Calculated properties

When AlBNP in P6̄m2, #187 is calculated with rVV10, the electron effective mass m* is 0.23 m₀.

We ran r²SCAN on In₃GaAlAs₅ (indium gallium aluminum arsenide) in R3m, #160 and found that its electron effective mass m* is 0.04 m₀.

We ran r²SCAN on InAl₂N₃ (indium aluminum nitride) in Immm, #71 (on the lattice of GaAl2N3) and found that its electron effective mass m* is 0.38 m₀.

When tetragonal zinc fluoride is calculated with DFT-LDA, the electron effective mass m* is 0.42 m₀.

When Na₂MnCl₄ (sodium manganese chloride) in Pbam, #55 (-3% uniaxial strain along [001]) is calculated with GGA-PBE (remark: doubtful), the electron effective mass m* is 2.70 m₀.

When PbSbAsO₆ in P3̄1c, #163 (+2.4% biaxial strain in the (0001) plane) is calculated with DFT-LDA, the electron effective mass m* is 0.37 m₀.

We ran r2SCAN+D3(BJ) on LaBiAl₂O₆ (lanthanum bismuth aluminum oxide) in P4₂/mcm, #132 and found that its electron effective mass m* is 0.49 m₀.

We ran DFT-LDA on B₄N₃P in Pmm2, #25 and found that its electron effective mass m* is 0.29 m₀.

We ran r²SCAN on a 2D form of germanium monosulfide (GeS) (remark: doubtful) and found that its electron effective mass m* is 0.58 m₀.

When AlN in P63/mmc (+1.5% uniaxial strain along [11-20]) is calculated with GGA-PBE (remark: doubtful), the electron effective mass m* is 0.43 m₀.

When a 2D form of HfZrSn₄S₁₂ (hafnium zirconium tin sulfide) (+2% uniaxial strain along a shortest lattice vector) is calculated with GGA-PBE, the electron effective mass m* is 0.68 m₀.

We ran GGA-PBEsol on HfZr2TiO8 in Pm (+1% uniaxial strain along [001], other dimensions held) and found that its electron effective mass m* is 1.20 m₀.

We ran GGA-PBEsol on β-quartz silica (+0.75% shear strain between [1-100] and [11-20]) and found that its electron effective mass m* is 0.53 m₀. In the lab, SiO2 (amorphous) shows an electron mass of 0.5 m_e (film, tunnelling effective mass, thermally grown thin oxide, Fowler-Nordheim tunnelling).

We ran GGA-PBEsol on LiBiTe₂ (lithium bismuth telluride) in R3̄m, #166 and found that its electron effective mass m* is 0.15 m₀.

When SnSSe in Cm (+1.6% biaxial strain in the (001) plane) is calculated with PBE+D3(BJ), the electron effective mass m* is 0.39 m₀.

When t-zirconia (at 5 GPa) is calculated with GGA-PBE, the electron effective mass m* is 0.79 m₀.